Calculated properties

Crystal & Symmetry & Case & Functional & Remark & Result \\
\hline
cobalt boride CoB & I41/amd, #141 & (110) face, 6.2 Å thick film & PBEsol & - & E_surf 2.47 J/m^2 \\
intermetallic Ti2Co3Al(100) surface & Cmmm, #65 & 4.1 Å thick film & r2SCAN+rVV10 & doubtful & magnetization M 0.20 μB/atom \\
intermetallic VMo3(010) surface & Immm, #71 & 8.7 Å thick film & r2SCAN+SOC & - & electron work function 4.62 eV \\
intermetallic NiCuSn2 & Pmma, #51 & - & r2SCAN+rVV10 & - & density of states N(E) averaged over approximately E_F ± 0.4 eV 0.464 states/eV per atom \\